At the HISS level, an O vacancy near the interface of SiO2 on the polar faces of Al0.25Ga0.75N (1.1 Å into the amorphous SiO2 from interface 2, the N face, (000-1), of Al0.25Ga0.75N against SiO2, total charge 0, reaction: Si-Si + a free H atom → Si• + H-Si, or a bridge of H) (remark: one path at one site in one model; not checked against measurements) shows a relative energy of the initial state, neutral site plus free H atom as reference of 0.01 eV, an E_TS vs. neutral site + free H atom of 0.92 eV and a final-state energy vs. neutral site plus a gas-phase H atom of -1.10 eV.
According to RPBE, model 2 of the a-HfO2/a-SiO2 interface with a nearby oxygen vacancy (5.3 Å into the amorphous SiO2 from interface 1, total charge 0, reaction: Si-Si + a free H atom → Si• + H-Si, or a bridge of H) (remark: one path at one site in one model; not checked against measurements) has a relative energy of the initial state, neutral site plus free H atom as reference of 0.19 eV, an E_TS vs. neutral site + free H atom of 0.30 eV and a final-state energy vs. neutral site plus a gas-phase H atom of -1.41 eV.